MgRhSi$_{2}$ [#63], (010)-oriented surface, 17.9 Å film by LDA (remark: doubtful: it includes the strain energy of another functional's geometry) → surface energy 1.3 J/m2
NiPS [P21/c] by r²SCAN+rVV10 → energy of formation -0.5 eV/atom
fergusonite LuNbO4 [C2/c], Bi substituting for Nb, 1 in 4 by SevenNet-0 (machine-learned potential) → substitution energy 6.8 eV
KInTe$_{2}$ [#140], neutral vacancy on the K sublattice, 32-atom cell by mBEEF → largest spin moment on one atom 0.037 μB
BaCuSi2P3 [P21/m], Pb substituting for Si, 1 in 8 by LDA → theoretical widest gap near the Fermi level 0.414 eV, theoretical gap between filled and empty levels 0.414 eV
NiAs-type MgTe, substitutional Fe on the Mg site, 1 in 36 by HSE → net spin moment of the cell 4 μB, largest spin moment on one atom 3.542 μB
Hf$_{3}$Zr$_{5}$Au$_{8}$In$_{4}$ [#38] by MACE-MPA-0 (machine-learned potential) → bulk modulus 126 GPa
MgScPd$_{4}$Ga$_{2}$ [#166], neutral antisite Sc on the Pd sublattice (next to 4 Ga, 3 Mg and 1 Sc), 32-atom cell by r²SCAN → density of states within about 0.4 eV of the Fermi level 0.458 states/eV per atom
ZrCu$_{2}$Ga [#194], (10$\bar{1}$0)-oriented surface, 10.8 Å film by HSE (remark: doubtful: it includes the strain energy of another functional's geometry) → surface energy 2.1 J/m2
Ti$_{5}$Fe$_{4}$Ga [#123], (101)-oriented surface, 5.7 Å film by SevenNet-0 (machine-learned potential) → surface energy 2.2 J/m2
Hg2GeSiAs4 [I-4], Au substituting for Hg (site 1 of 2), 1 in 8 by GGA-PBEsol → substitution energy 0.3 eV
MgSn$_{4}$Te$_{5}$ [#166], (11$\bar{2}$0)-oriented surface, 6.6 Å film by HSE03 → theoretical smallest direct gap 0.225 eV
NbW$_{6}$Mo$_{5}$ [#71] by BEEF-vdW → theoretical band gap 0.0 eV
Ti$_{2}$AlN MAX phase, substitutional F on the N site, 1 in 8 by r²SCAN → lattice constant a 2.973 Å, lattice constant c 13.73 Å, mean distance from the doped site to its 6 nearest neighbours 2.222 Å, change in volume per atom 0.547 %
La$_{3}$Al$_{2}$I$_{2}$ [#2] by GGA-PBEsol → density of states within about 0.4 eV of the Fermi level 0.656 states/eV per atom
CoPtSi [#216] by r²SCAN (remark: doubtful: it includes the strain energy of another functional's geometry) → energy of formation -0.5 eV/atom
HfWTi$_{2}$O$_{8}$ [#65], neutral antisite Hf on the Ti sublattice, 24-atom cell by r²SCAN → density of states within about 0.4 eV of the Fermi level 0.498 states/eV per atom
L12 FePd$_{3}$, substitutional As on the Fe site, 1 in 8 by PBEsol+DMFT → largest lasting moment of a d shell in the paramagnet 3.051 μB, largest instantaneous moment of a d shell 3.154 μB
Ti3ZnN [P63/mmc], neutral Ti vacancy, 30-atom cell by optPBE-vdW → density of states within about 0.4 eV of the Fermi level 0.657 states/eV per atom
Fe$_{3}$Al$_{2}$ [#43], (100)-oriented surface, 6.4 Å film by r²SCAN (remark: doubtful: the cells may differ in a second way, such as a distortion that only some of them made, so their differences needn't come from the stated change) → work function 4.7 eV
HfTi$_{7}$N$_{8}$ [#65], neutral N interstitial, 32-atom cell, from the pure elements by SOGGA (remark: doubtful: it includes the strain energy of another functional's geometry) → defect formation energy 3.2 eV
Sc$_{2}$SnN, (11$\bar{2}$0)-oriented film, about 10 Å thick (on the ordered crystal's own axes) by GGA-PBEsol → density of states within about 0.2 eV of the Fermi level 0.494 states/eV per atom
CoAs$_{2}$O$_{6}$ [#162], (11$\bar{2}$0)-oriented surface, 4.8 Å film by HISS (remark: not the ground state) → theoretical band gap 4.6 eV
In7GaTe3Se5 [P3m1], neutral Se vacancy (site 3 of 5), 48-atom cell, from the pure elements by rVV10 → defect formation energy 2.2 eV
Ca2MnN3 [P-1] by PBEsol+SOC → density of states within about 0.4 eV of the Fermi level 0.478 states/eV per atom, largest spin moment on one atom 0.021 μB
SrZrPI [#160], substitutional Ca on the Sr site, 1 in 7 by OFR2 (remark: doubtful: the average over energy may be far from the value at the Fermi level itself, and can even change the other way) → density of states within about 0.4 eV of the Fermi level 0.615 states/eV per atom
GaBP$_{2}$ [#156], (11$\bar{2}$0)-oriented surface, 5.2 Å film by r²SCAN → electron affinity 5.2 eV
Hf$_{2}$NbSnS$_{8}$ [#10], substitutional As on the S site (next to 1 Hf and 2 Sn), 1 in 16 by HISS → density of states within about 0.4 eV of the Fermi level 0.108 states/eV per atom
La$_{5}$Rh$_{2}$Au [#69], neutral vacancy on the Rh sublattice (site 1 of 2), 32-atom cell, from the pure elements by GGA-PBEsol → defect formation energy 2.2 eV
TiTaAlN [#187] by r²SCAN+SOC → density of states within about 0.2 eV of the Fermi level 0.388 states/eV per atom
Co$_{3}$NiB$_{4}$ [#6] by GGA-PBEsol → density of states within about 0.4 eV of the Fermi level 0.400 states/eV per atom, shear modulus (Hill average) 143.8 GPa, Young's modulus (Hill average) 374.8 GPa, highest zone-centre vibration of the computed cell 764.4 cm⁻¹, energy of mixing from CoB and NiB in the Pnma structure -1.725 meV/atom, Poisson's ratio (Hill average) 0.303
Nb$_{4}$MnFe$_{3}$ [#229] by BLYP (remark: doubtful: it includes the strain energy of another functional's geometry) → energy of mixing from NbMn and NbFe in the Pm-3m structure 6.317 meV/atom